Calculated properties

Formula; Space group; System; Theory; Remark; Result; experiment
Ge₄C; No. 160; biaxially strained by +1% in the (0001) plane; AM05; -; density of states within about 0.2 eV of the Fermi level 0.114 states/eV per atom; -
Cu₂GeS₃; No. 44; -; DFT (r2SCAN); -; energy of formation -0.4 eV per atom; Cu2GeS3 (Cc): formation enthalpy = -213.7 kJ/mol (298 K, EMF)
SiGe5O12; P1; -; MACE-MPA-0 (machine-learned potential); -; energy of mixing from SiO2 and GeO2 in the C2/c structure 5.061 meV/atom; -
InGa₃AlAs₅; No. 160; -; GFN1-xTB (tight binding); -; volume 24 Å³ per atom; -
FrBrCl; No. 12; external pressure of 3 GPa; DFT (PBEsol); -; static permittivity 8; -
ZrTe₂; No. 166; -; optB88-vdW; -; lowest optical phonon at the zone centre (negative if imaginary) 93.42 cm⁻¹; -
Na₂MgZrTe₄; No. 10; -; SevenNet-l3i5 (machine-learned potential); without LO-TO splitting; top optical phonon 197 cm⁻¹; -
Sr₂Au₂PAs; No. 187; -; DFT (PBEsol); -; bulk modulus 68 GPa; -
Zn₂STe; No. 160; [0001]–[11̄00] shear strain: +1.8%; Stillinger-Weber (force field); without LO-TO splitting; top optical phonon 441 cm⁻¹; -
KIF₂; No. 194; +3% biaxial strain parallel to (101̄0), zero out-of-plane strain; DFT (r2SCAN); -; "energy relative to the unstrained cell 5.551 meV/atom; mean in-plane stress, positive in tension 1.065 GPa"; -
CdHgZn₂Te₄; No. 115; -; DFT (r2SCAN); -; volume 32 Å³ per atom; -
RhAl4; R-3m; -; DFT (r2SCAN); -; "density 4.586 g/cm³; mean distance to the nearest neighbour 2.626 Å; lattice constant a 2.896 Å; lattice constant c 31.53 Å; mean distance from the Rh site to its 12 nearest neighbours 2.715 Å"; -